| Crystal | Symmetry | Case | Theory | Remark | Result | observed |
|---|---|---|---|---|---|---|
| tetragonal V3AgCu | I4mm | - | PET-OMat-S (machine-learned potential) | - | minimum optical phonon frequency ω<sub>min</sub> at the Γ point (imaginary modes negative) 113.1 cm^-1 | - |
| BaO<sub>8</sub>SrW<sub>2</sub> | I-4 | - | DFT-HSE06 | - | mass density 6.265 g/cc; average nearest-neighbor distance ⟨d<sub>NN</sub>⟩ 1.927 Å; a 5.558 Å; length of lattice vector c 12.36 Å; mean Ba–neighbor distance (8 nearest neighbors) 2.736 Å; mean Sr–neighbor distance (8 nearest neighbors) 2.667 Å | - |
| BIn<sub>3</sub>P<sub>3</sub>Sb | Amm2 | - | DFT-r2SCAN | doubtful | one-third of the trace of the high-frequency dielectric tensor 12.09; zero-frequency electronic refractive index (directional average) 3.477 | - |
| Be<sub>2</sub>Bi<sub>2</sub>LiNa | P-3m1 | - | TASK | - | m<sub>h</sub>* (harmonic average over directions) 0.222 m_e | - |
| Cu2In4BiSbTe4 | C222 | - | DFT (LDA) | - | mean atomic volume 31 Å³/atom | - |
| zinc-blende Si<sub>0.5</sub>Ge<sub>0.5</sub> | F-43m | +0.75% strain applied along the [110] axis | DFT-HSE06 | - | calculated bandgap energy 1.1 eV | Si0.5Ge0.5 (alloy, amorphous): optical gap = 1.43 eV (film, hydrogenated a-Si,Ge:H, about 50 at.% Ge, magnetron sputtered, Tauc plot) |
| HfMgZn | I4mm | - | DFT-r2SCAN | - | mean density of states in a window of roughly ±0.2 eV centred on E<sub>F</sub> 0.561 states/eV per atom; mean carrier speed at the Fermi energy 4.804 10⁵ m/s; isotropically averaged Drude plasma energy 4.433 eV; unscreened plasma energy in the basal plane 5.061 eV; Drude plasma frequency for light polarized along c 2.779 eV; direction-averaged ρλ 13.51 10⁻¹⁶ Ω m² | - |
| InS | R-3m | +3% shear strain between [11-20] and [0001] | rVV10 | - | minimum optical phonon frequency ω<sub>min</sub> at the Γ point (imaginary modes negative) 44.16 cm^-1 | - |
| CaCdOSe | P63mc | - | DFT-PBEsol | - | heat of formation -1.7 eV atom⁻¹ | - |
| Al<sub>3</sub>Au<sub>2</sub>CuHfTi<sub>2</sub> | Amm2 | - | SevenNet-0 (machine-learned potential) | - | minimum optical phonon frequency ω<sub>min</sub> at the Γ point (imaginary modes negative) 52.83 cm^-1 | - |
| BaCa | Cmmm | on the lattice of BaSr | DFT-r2SCAN | - | minimum optical phonon frequency ω<sub>min</sub> at the Γ point (imaginary modes negative) 37.96 cm^-1 | - |
| Fr2Ag3I2Br3 | C2/m | - | PET-MAD-S 1.6 (machine-learned potential) | - | minimum optical phonon frequency ω<sub>min</sub> at the Γ point (imaginary modes negative) -33.02 cm^-1 | - |